{"formula": "wurtzite AlN", "sg": "P63mc", "case": "Sb on N's site, charge -1, spin 1/2, about Cs symmetry, nucleus: N with 4 Al at 1.86 to 1.92 Å, 1.92 Å from the atom with the most spin, mean of 2 alike", "xc": "DFT-HSE06", "¹⁴N Fermi contact hyperfine constant [MHz]": 36.9, "¹⁴N dipolar HFCC A_dip (A∥ = A_iso + 2A_dip) [MHz]": 2.21, "¹⁴N quadrupole coupling constant e²qQ/h [MHz]": -1.04, "electric field gradient asymmetry parameter": 0.07, "Voronoi spin population of the atom [electrons]": 0.057, "integrated s spin density inside the atomic PAW sphere [electrons]": 0.012}
{"formula": "N2O* → NO* + N* on Rh(111) at a MeCp precoverage of 1.9 nm⁻²", "case": "surface cell area 1.57 nm²", "xc": "harmonic transition-state theory on rev-vdW-DF2", "remark": "this method missed its lab check on clean surfaces' barriers", "log10(k1/s⁻¹), forward step, T = 200 °C": 9.3, "log10(k1/s⁻¹), forward step, T = 300 °C": 9.9, "log10(k1/s⁻¹), forward step, T = 400 °C": 10.3, "log10 kb (s⁻¹ per site, unit coverages) at 300 °C": -5.3, "log10(sr) at 300 °C, with sr the reactive sticking coefficient without blocking by the layer": -0.1}
{"formula": "amorphous phase of In-Ga-Zn-O with 3:2:1 cation stoichiometry", "case": "O atom (bonded to 2 In and 1 Ga; 2.90 Å from the defect) at an O vacancy holding two H (charge 0; as two H on metals; the missing O was bonded to 1 In and 2 Ga; nearest metals Ga at 2.1 Å, In at 2.1 Å, Ga at 2.4 Å, Ga at 3.2 Å and In at 3.7 Å)", "xc": "DFT-r2SCAN", "remark": "not checked against measurements; a learned potential made the glass; with the core hole its sign may differ", "initial-state O 1s core-level binding energy shift relative to the O average in the defect-free film [eV]": -0.25, "initial-state ΔBE(O 1s) vs. the same atom without the defect [eV]": 0.02}
{"formula": "amorphous phase of In-Ga-Zn-O with 2:1:3 cation stoichiometry", "case": "Zn atom (bonded to 5 O; 3.95 Å from the defect) at an O vacancy (charge 0; the missing O was bonded to 1 In and 3 Zn; nearest metals In at 1.4 Å, Zn at 1.9 Å, Zn at 2.0 Å, Zn at 2.2 Å and Zn at 3.2 Å)", "xc": "LAK on r²SCAN geometries", "remark": "such values missed their lab check; a learned potential made the glass", "⁶⁷Zn NQCC (C_Q) [MHz]": -31.3}
{"formula": "HfO2 (hafnium oxide)", "sg": "Pca2_1, orthorhombic", "case": "pair made of H at an interstitial site and Ti substituting for Hf, charge +2, spin 1/2, about C1 symmetry, nucleus: O with 3 Hf at 2.06 to 2.17 Å, 2.77 Å from the atom with the most spin", "xc": "DD-PBE0 on HSE06 geometries", "remark": "the electron may be partly the host's own", "a_iso(¹⁷O) [MHz]": -3.75, "¹⁷O dipolar hyperfine coupling T (A∥ = a_iso + 2T) [MHz]": -4.43, "oxygen-17 quadrupole coupling constant (QCC) [MHz]": 1.07, "Voronoi spin population of the atom [electrons]": 0.024}
{"formula": "CH3CCH* → CH2CCH* + H* on Hf/N-terminated HfN(100)", "xc": "r²SCAN+rVV10//rev-vdW-DF2", "remark": "not checked against measurements", "reaction energy with each species adsorbed separately [eV]": -0.33}
{"formula": "a-InGaO (In:Ga = 2:1)", "case": "In atom (with a share of the trapped electrons; neighbours O at 2.19, 2.22, 2.26, 2.29 and 2.64 Å; nearest metal Ga at 2.66 Å; 1.75 Å from the defect) at an O vacancy (charge 0; the missing O was bonded to 1 In and 2 Ga; nearest metals In at 1.8 Å, Ga at 1.8 Å, Ga at 2.7 Å, Ga at 3.0 Å and In at 3.6 Å)", "xc": "LAK on r²SCAN geometries", "remark": "such values missed their lab check, which had only other elements; a learned potential made the glass; the structure isn't a minimum in HSE06; it may ionize in a larger cell", "¹¹⁵In C_Q [MHz]": 284, "quadrupolar asymmetry parameter ηQ": 0.49}
{"formula": "grain boundary diffusion of Ge along the Σ3(111)[1-10] symmetric tilt boundary of fcc Cu", "xc": "RPBE", "remark": "the same calculation in r2SCAN missed its lab check", "migration barrier of the Ge_Cu–V_Cu complex in the [1-10] direction [eV]": 0.68, "migration barrier of the Ge_Cu–V_Cu complex in the [11-2] direction [eV]": 0.68}